Computed values

Crystal, Space group, Case, Functional, Remark, Mean Fermi velocity [10⁵ m/s]
cubic Li3Mg, Pm-3m, -, HSE06, doubtful, 9.799
tetragonal Al2CaSb, P4/mmm, fixed CaIn2Sb cell, r²SCAN, doubtful, 7.407